Computed values

Within HSE06 ΔSCF, the mean line of the regular N atoms inside the amorphous Si3N4 in a stack of amorphous Al$_2$O$_3$/amorphous Si$_3$N$_4$ heterostructure (remark: one small model of the interface) is found to have a N 1s BE vs. amorphous Si$_3$N$_4$ VBM (calibrated to one measured line) of 395.98 eV.
Within r2SCAN-D4//ωB97X-D3(BJ), the gas-phase DEA reaction SiBrI + e⁻ → SiI + Br⁻ (remark: not checked against measurements) is found to have a thermodynamic threshold energy at 0 K of 0.31 eV.
Within HSE, a substitutional fluorine atom in cubic diamond (carbon) (charge +2, spin 1/2, about C3v symmetry) is found to have a sum of C atomic spin populations of 0.94 electrons and a sum of F atomic spin populations of 0.06 electrons.
Within r2SCAN+rVV10//rev-vdW-DF2, SiH4 adsorbed on Si-terminated tetragonal WSi2(112) (remark: the same calculation in rev-vdW-DF2 missed its lab check) is found to have an adsorption energy (negative values indicate binding) of -0.23 eV.
the step with initial state cyclo[CCCCHCH]* and final state CCHCHCC* on Ru (10$\bar{1}$5) was studied in harmonic transition-state theory on r2SCAN+rVV10//rev-vdW-DF2 (remark: the same calculation in rev-vdW-DF2 missed its lab check on barriers), where its log₁₀ of the forward rate constant k$_f$ (s⁻¹) at 200 °C equals 11.3, its log₁₀ of the forward rate constant k$_f$ (s⁻¹) at 300 °C equals 11.7, its log₁₀ of the forward rate constant k$_f$ (s⁻¹) at 400 °C equals 11.9 and its log10 k$_r$ (s⁻¹) for the reverse reaction at 300 °C equals 0.5.
Carbon-site scandium in 3C-silicon carbide (charge +1, Sc relaxed off the site, like an interstitial beside a vacancy, no free-carrier scattering, 1e20 defects/cm³) was studied in PBEsol (partly with r2SCAN force constants) + T-matrix and Boltzmann transport (remark: the same calculation in r2SCAN missed its lab check on dopants that give free carriers; the defect's scattering is probably a little low; may not be converged in the phonon mesh; from a small supercell, whose images affect the defect strongly), where its κ$_{lat}$(200 K) equals 255 W/mK, its κ$_{lat}$(400 K) equals 136 W/mK and its κ$_{lat}$(600 K) equals 97.7 W/mK.
Within rev-vdW-DF2, Hf in place of one Al atom 4.7 Å below the Al(111) surface is found to have a Hf height above the topmost atoms of the clean surface of -4.76 angstrom, a deviation of the hafnium atom from the regular lattice position of 0.06 angstrom, a shortest Hf–Al distance of 2.87 angstrom, a Bader charge of the hafnium atom of 0.58 e and a maximum atomic displacement d$_{max}$ in the host of 0.05 angstrom.
the step SiH$_4$* + Br* → SiH$_3$* + HBr* on the Si-terminated (112) facet of the tetragonal phase of MoSi$_2$ was studied in optB88-vdW//rev-vdW-DF2 (remark: the same calculation in rev-vdW-DF2 missed its lab check), where its energy barrier measured from the isolated adsorbed reactants equals 1.43 eV.
the gas-phase dissociative ionization e⁻ + SeMe(iPr) → Se(iPr) + CH3⁺ + 2 e⁻ was studied in B2GP-PLYP-D3(BJ)//ωB97X-D3(BJ) (remark: not checked against measurements), where its thermodynamic threshold energy at 0 K equals 12.34 eV.
Within ωB97M-V//ωB97X-D3(BJ), the gas-phase reaction CuHCl⁻ → CuH⁻ + Cl (remark: not checked against measurements; the double hybrid and the other functionals disagree) is found to have a dissociation energy D_0 of 5.60 eV.
Within ωB97M-V//ωB97X-D3(BJ), the gas-phase dissociation Hf(NMe2)2(OMe)⁺ → Hf(NMe2)(OMe)⁺ + NMe2 (remark: not checked against measurements) is found to have a dissociation energy D_0 of 4.20 eV.
Zirconium-site carbon in ordered Hf$_{0.5}$Zr$_{0.5}$O$_2$ (P2$_1$, #4) (an ordered alloy) was studied in G₀W₀@r2SCAN + r2SCAN relaxation energies (remark: an unsure finite-size correction; the carriers may be the host's own; a charge may not be stable; the host's gap may be too narrow; not converged with the cell's size; not checked against measurements), where its (3−/4−) charge transition level above the VBM equals 5.42 eV.
Within r²SCAN, a vacancy of P in zinc-blende InP (F-43m) (net spin 0 μB at charge +1 and 1 μB at charge 0) (remark: one charge is never the lowest (negative U); this method missed its lab check) is found to have a (1+/0) charge transition level above the VBM of 0.87 eV and a (1+/0) charge transition level below the CBM of 0.16 eV.
Within r2SCAN+rVV10, polar Pca2₁ HfO$_2$ containing Ba on 3.12% of cation sites together with compensating O-site vacancies on 1.56% of O sites ((111) film at -2% biaxial strain, one quasi-random Hf31BaO63 cell) is found to have a cell volume divided by the number of cation sites of 32.60 Å³, an avg. polar displacement of anions vs. ideal fluorite lattice sites of 0.305 angstrom and a σ$_{in}$-plane, mean (+ tensile, − compressive) of -8.7 GPa.
Within r2SCAN-D4//ωB97X-D3(BJ), the gas-phase dissociative ionization e⁻ + BMe2Cl → BMe2⁺ + Cl + 2 e⁻ (remark: not checked against measurements) is found to have a thermodynamic threshold energy at 0 K of 11.33 eV.
A Cl atom (bonded to Ta, and to Hf of the surface; Cl-Ta 2.53 Å, Cl-surface Hf 2.89 Å) of intact adsorbed TaCl5 on hydroxylated monoclinic HfO$_2$($\bar{1}$11) surface (2.3 terminal OH/nm², 2.3 bridging OH/nm²) (coverage 0.76 per nm²) was studied in r2SCAN ΔSCF on r2SCAN+rVV10 geometries (remark: not checked against measurements; a bond of the surface opens), where its Cl 2p3/2 core-level shift relative to Cl bonded to Ta in gas-phase TaCl$_5$ (heavy-atom neighbor at 2.32 Å) equals -1.75 eV, its initial-state part of the Cl 2p3/2 shift (relative to Cl bonded to Ta in gaseous TaCl5, 2.32 Å from its heavy neighbour) equals -0.69 eV and its final-state (screening) part of the Cl 2p3/2 shift (relative to Cl bonded to Ta in gaseous TaCl5, 2.32 Å from its heavy neighbour) equals -1.06 eV.